[LAK on r²SCAN geometries] a-InGaZnO4 (low density, 4.75 g/cc), O vacancy holding one H (charge 0; as H on metal; the missing O was bonded to 2 In and 1 Ga; nearest metals Ga at 1.7 Å, In at 2.7 Å, Zn at 3.3 Å, Ga at 3.3 Å and In at 3.4 Å) (remark: not checked against measurements; a learned potential made the glass): rms width of the whole ESR spectrum from In, Ga and H hyperfine coupling = 711.9 mT, rms width of the whole ESR spectrum from In, Ga and H hyperfine coupling with the dominant nucleus omitted = 9.2 mT, fractional spin participation ratio in a supercell of approximately 170 atoms = 0.018